DFT results

WMoCuAl9 (P312), Sn substituting for Al (site 4 of 4), 1 in 27
functional: r2SCAN+D3(BJ)
density of states within about 0.4 eV of the Fermi energy: 0.430 states/eV per atom